First-principles data

- α-cristobalite SiO2(101) with 4.9 Q³ silanols/nm², Ta atom (in C8H23N4Ta; bonded to 4 N, and to O of the surface) of the adsorbed product of the step O-Ta(NMe2)4* + H → O-Ta(NMe2)3(NMeCH2)* + H2 (earlier: Ta(NMe2)5 binds at O-H and loses NMe2 as HNMe2), adsorbed at an areal density of 0.61/nm²: r²SCAN on r²SCAN+rVV10 geometries (remark: the product may have lower forms) ground-state q_Bader(Ta) 2.53 e, Bader charge on Ta in the core-hole state, including the charge of the hole 2.23 e, Ta atomic spin moment (ground state) 0.28 μ_B, spin moment on the tantalum atom in the core-hole final state 0.64 μ_B, Bader electrons gained by the adsorbate upon core-hole creation (overestimates the charge transfer) 0.17
- In atom dissolved interstitially in amorphous Ta36Si14N50, largest interstitial voids as initial sites, relaxed, arithmetic mean over sites: PBEsol on r²SCAN geometries (remark: the same calculation in r2SCAN missed its lab check; a learned potential made the glass; other atoms move most in some hops; the glass settled further at some sites; an estimate, as the glass settled further at some sites; single hops understate the barrier to diffusion) E_sol(TS) of the lowest-barrier hop, ref. bulk In 3.13 eV
- amorphous HfO2 surface with 6.7 OH groups per nm², band of the bend of OH bonded to two Hf (the highest in wavenumber of 6 such; one mode per cell), simulation cell of 1.2 nm²: r²SCAN+rVV10 (remark: such values missed their lab check in r2SCAN+rVV10; one small patch, and a learned potential made the glass) harmonic wavenumber 1318 cm⁻¹, ω_harm (D in place of H) 955 cm⁻¹
- shorted FeCAP made of (001)-oriented Pca21 Hf0.5Zr0.5O2 and Mo(110) electrodes, 8 cation planes thick, ordered alloy, bcc Mo strained to fit the film, abrupt single-domain model, polarization counted from cubic fluorite, with Sc in place of all the outermost cations and 1/2 O removed for each outermost cation at its top interface, polarized toward the top interface, planes counted from the interface that the polarization points away from: r²SCAN+rVV10 (remark: not checked against measurements; the film became distorted at an interface) out-of-plane polar cation–anion displacement in cation layer 2 0.24 Å, out-of-plane polar cation–anion displacement in cation layer 3 0.25 Å, out-of-plane polar cation–anion displacement in cation layer 4 0.26 Å, out-of-plane polar cation–anion displacement in cation layer 5 0.26 Å, out-of-plane polar cation–anion displacement in cation layer 6 0.25 Å, out-of-plane polar cation–anion displacement in cation layer 7 0.24 Å
- solid Re(C5H4I)(CO)3 (C5H4I has SMILES Ic1cc[cH-]c1), molecular crystal, space group P212121, 4 formula units per primitive cell: rev-vdW-DF2 D_calc 3.119 g/cc, shortest cell axis length 7.470 Å, second-largest lattice constant 10.935 Å, largest lattice constant 12.024 Å, lowest zone-centre optical phonon wavenumber 21 cm⁻¹
- pristine Mo(110), surface Mo atom (bonded to 10 Mo, and to F of the adsorbate; 0.1 Å above the adsorbate-free surface's top heavy atom) beside intact adsorbed CH3F, adsorbed at an areal density of 0.89/nm²: r²SCAN ΔSCF on r²SCAN+rVV10 geometries (remark: its lab check passed, but had no case like this) EB(Mo 3d5/2) (EF = 0, calibrated to one experimental line) 227.83 eV, EB(Mo 3d5/2) − EB(substrate Mo 3d5/2) -0.06 eV, Mo 3d5/2 CLS in the initial-state approximation, relative to the substrate peak 0.09 eV, final-state (screening) contribution to the Mo 3d5/2 binding energy shift from the substrate line -0.15 eV
- PZT 50/50 [R3m], Fe_Zr: HSE r_min(Fe–O), charge state q = -3 1.97 Å, displacement of Fe from the lattice site in charge state -3 0.04 Å, r_min(Fe–O), charge state q = -4 2.02 Å, displacement of Fe from the lattice site in charge state -4 0.13 Å
- amorphous gallium-zinc oxide (1:1 Ga:Zn), O atom (bonded to 2 Ga and 2 Zn; 3.28 Å from the defect) at an O vacancy holding one H (charge +1; as H on metal; the missing O was bonded to 2 Ga and 1 Zn; nearest metals Ga at 1.8 Å, Ga at 1.9 Å, Zn at 2.6 Å, Zn at 2.9 Å and Ga at 3.3 Å): r²SCAN (remark: not checked against measurements; a learned potential made the glass; without the cell's charged background, about 0.2 eV higher per unit of positive charge; with the core hole its sign may differ) ΔEB(O 1s, initial state) with respect to the pristine-film O average 0.41 eV, initial-state chemical shift of the O 1s XPS binding energy from the same atom's defect-free value -0.07 eV
- gaseous La(NHMe)3, name: tris(methylamido)lanthanum: PBE0-D3(BJ)//ωB97X-D3(BJ) (remark: not checked against measurements) IE_v 7.00 eV, ionization energy (adiabatic, cation rearranged) 6.79 eV, adiabatic electron affinity EA_ad 0.23 eV, vertical photodetachment energy of the anion 0.36 eV
- titanium trialuminide [I4/mmm], bound S–vacancy pair, with the vacancy on the Ti site,, S coordinated by 3 Ti and 9 Al, one Al displaced from its lattice site onto the Ti sublattice: r²SCAN (remark: rough, from a coarse k-mesh) defect relaxation volume -0.9 Å³
- rhombohedral LaAlO3 [R-3c], vacancy of Al, net spin 3 μB at charge +2 and 2 μB at charge +1: r²SCAN (remark: the same atoms are lower as another defect; the spin is unsure; from an extrapolated curve; such barriers missed their lab check, and real ones can be far lower) Eb,p (classical, CC diagram, q = +1 before capture) 0.16 eV, Marcus barrier height for hole trapping at the defect with charge +1 0.18 eV
- tantalum disilicide [P6_222], C40, tension ∥ [0001], all other σij = 0: GGA-PBEsol tensile stress (true) at 15% extension 35.7 GPa
- reactant complex of the gas-phase ligand exchange Mo(N(CH3)2)4 + Al(CH3)3 → Mo(N(CH3)2)3(CH3) + Al(N(CH3)2)(CH3)2, spin-zero state: r²SCAN-D4//ωB97X-D3(BJ) (ωB97X-V for some structures) (remark: not checked against measurements; spin-contaminated) enthalpy relative to the separated reactants at 298 K -95.6 kJ mol⁻¹
- amorphous indium-gallium oxide (1:1 In:Ga), O atom (bonded to 1 In and 2 Ga; 3.43 Å from the defect) at interstitial H (charge -1; as H on metal; nearest metals In at 1.7 Å, Ga at 2.7 Å, In at 2.8 Å, Ga at 2.8 Å and Ga at 3.4 Å): r²SCAN (remark: such values missed their lab check; a learned potential made the glass; usually not the lowest form at this charge) electric quadrupole coupling constant C_Q of the O-17 nucleus 6.38 MHz, EFG tensor asymmetry 0.22
- RuTi [Pm-3m], vacancy-mediated migration of rhenium, substitutional on the Ti site, paired with V_Ti: RPBE on r²SCAN geometries (remark: the same calculation in r2SCAN missed its lab check; may not be converged with the cell's size) Q at fixed vacancy concentration 3.14 eV
- HfSiO4 in non-crystalline form, reaction Si-O + CH3OH → Si-OCH3 + H-O of one molecule with one Si-O bond, activated complex at one representative 1.63 Å bond, target Si linked to 4 O, leaving-group O linked to 1 Si and 1 Hf at 137° to that bond: r²SCAN+rVV10 (remark: a learned potential made the glass; other bonds change too; the highest of 2 saddles; the attacked bond doesn't fully break; a higher saddle may lie on the way) net atomic charge on the attacked Si (Bader) 3.23 e, atoms-in-molecules (AIM) net charge of the leaving oxygen -1.49 e, Bader charge of the oxygen from the molecule -1.43 e, Bader effective charge of the H atom that undergoes transfer 0.66 e